| formula | space group | case | functional | result |
|---|---|---|---|---|
| adsorbate-free Rh(111) | - | B atom (bonded to 3 C, and to 3 Rh of the surface) of intact adsorbed BMe3, surface coverage 1.01 nm⁻² | r2SCAN+rVV10 | bonded B–C distance 1.61 angstrom; closest B–Rh contact distance to the surface 2.52 angstrom; d_max(B–Rh_surf) 2.55 angstrom; Δz above the uppermost heavy atom of the adsorbate-free surface 2.1 angstrom |
| 4H-SiC | P63mc | B on Si's site next to interstitial C, 4H polytype, charge 0, Cs symmetry | PBEsol at r2SCAN's lattice | length of the shortest B–C bond at the defect center 1.467 angstrom |